{"formula": "Zr2RuGa8", "sg": "P4/mmm", "case": "neutral V_Ru, 44 atoms per supercell", "xc": "r2SCAN", "mean radial shift ⟨Δr⟩ of the defect's first neighbours (negative if inward) [Å]": -0.102, "max. displacement of host atoms [Å]": 0.102}
{"formula": "La5Pt2Sn", "sg": "Fmmm", "case": "neutral Sn-on-Pt antisite (site 2 of 2), 32-atom cell", "xc": "r2SCAN", "mean radial shift ⟨Δr⟩ of the defect's first neighbours (negative if inward) [Å]": 0.137, "max. displacement of host atoms [Å]": 0.265}
{"formula": "Pd2Ag2Al", "sg": "I4/mmm", "case": "neutral V_Pd, 25 atoms per supercell", "xc": "r2SCAN", "mean radial shift ⟨Δr⟩ of the defect's first neighbours (negative if inward) [Å]": -0.034, "max. displacement of host atoms [Å]": 0.054}
{"formula": "ZrPd5As", "sg": "P4/mmm", "case": "neutral Zr vacancy, 28-atom cell", "xc": "r2SCAN", "mean radial shift ⟨Δr⟩ of the defect's first neighbours (negative if inward) [Å]": -0.015, "max. displacement of host atoms [Å]": 0.015}
{"formula": "Ru2RhCoAl4", "sg": "R-3m", "case": "neutral Al_Rh, 32 atoms per supercell", "xc": "r2SCAN", "mean radial shift ⟨Δr⟩ of the defect's first neighbours (negative if inward) [Å]": 0.086, "max. displacement of host atoms [Å]": 0.089}
{"formula": "Mg3Zn4S2Se5", "sg": "R3m", "case": "neutral V_Zn (site 1 of 4), 42 atoms per supercell", "xc": "r2SCAN", "mean radial shift ⟨Δr⟩ of the defect's first neighbours (negative if inward) [Å]": -0.060, "max. displacement of host atoms [Å]": 0.083}
{"formula": "In6GaP6Sb", "sg": "Cm", "case": "neutral Sb_In (site 6 of 6), 42 atoms per supercell", "xc": "r2SCAN", "mean radial shift ⟨Δr⟩ of the defect's first neighbours (negative if inward) [Å]": 0.144, "max. displacement of host atoms [Å]": 0.178}
{"formula": "Pd15AuIn4", "sg": "P4/mmm", "case": "neutral V_Pd (site 1 of 6), 40 atoms per supercell", "xc": "r2SCAN", "mean radial shift ⟨Δr⟩ of the defect's first neighbours (negative if inward) [Å]": -0.033, "max. displacement of host atoms [Å]": 0.052}
{"formula": "Ta3PbS6", "sg": "P63/mcm", "case": "neutral Pb-on-S antisite, 40-atom cell", "xc": "r2SCAN", "mean radial shift ⟨Δr⟩ of the defect's first neighbours (negative if inward) [Å]": 0.101, "max. displacement of host atoms [Å]": 0.373}
{"formula": "YRh4Ga2Al", "sg": "R-3m", "case": "neutral Al-on-Rh antisite (14-fold site), 32-atom cell", "xc": "r2SCAN", "mean radial shift ⟨Δr⟩ of the defect's first neighbours (negative if inward) [Å]": 0.000, "max. displacement of host atoms [Å]": 0.476}
{"formula": "LaYAsSb", "sg": "R3m", "case": "neutral As_Sb, 28 atoms per supercell", "xc": "r2SCAN", "mean radial shift ⟨Δr⟩ of the defect's first neighbours (negative if inward) [Å]": -0.091, "max. displacement of host atoms [Å]": 0.104}
{"formula": "Ba2ScTaO6", "sg": "Amm2", "case": "neutral Sc_Ba, 30 atoms per supercell", "xc": "r2SCAN", "mean radial shift ⟨Δr⟩ of the defect's first neighbours (negative if inward) [Å]": -0.063, "max. displacement of host atoms [Å]": 0.363}